First-principles data

r²SCAN gives a neutral In-site vacancy (V_In) (site 1 of 4) in ordered In0.5Ga0.375Al0.125N (space group Cm, No. 8) (32-atom cell) a net spin moment of the cell of 3 μB and a largest spin moment on one atom of 0.599 μB.

WC predicts that a neutral Hg-site vacancy (V_Hg) (site 2 of 3) in ordered Cd0.5Hg0.5S (space group P3m1, No. 156) (36-atom cell) (remark: doubtful: the moment doesn't fit the electron count, so bands are partly filled on this k-mesh) has a net spin moment of the cell of 0.909 μB and a largest spin moment on one atom of 0.162 μB.

revPBE gives a neutral As vacancy in In2PAs (space group P-4m2) (32-atom cell) (remark: doubtful: the moment doesn't fit the electron count, so bands are partly filled on this k-mesh) a net spin moment of the cell of 0.808 μB and a largest spin moment on one atom of 0.029 μB.

PBEsol predicts that Cr on the Mn site (Cr_Mn) in CsKMnH6 (space group F-43m, No. 216) (1 in 4) has a net spin moment of the cell of 11 μB and a largest spin moment on one atom of 3.061 μB.

HSE03 predicts that Fe on the Co site (Fe_Co) in CoNi3O4 (space group Cmmm, No. 65) (1 in 4) has a net spin moment of the cell of 37 μB and a largest spin moment on one atom of 3.462 μB.

TPSS predicts that Bi on the Si site (Bi_Si) in stishovite (silica) (1 in 8) (remark: doubtful) has a net spin moment of the cell of 0.499 μB and a largest spin moment on one atom of 0.137 μB.

r²SCAN gives a neutral O-site vacancy (v_O) (next to 2 Hf and 1 V) in Hf2TiVO8 (space group P1, No. 1) (36-atom cell) a net spin moment of the cell of 3 μB and a largest spin moment on one atom of 1.092 μB.

r²SCAN gives C on the N site (C_N) (site 1 of 8) in Ge5HfN8 (space group Pm, No. 6) (1 in 16) a net spin moment of the cell of 1 μB and a largest spin moment on one atom of 0.485 μB.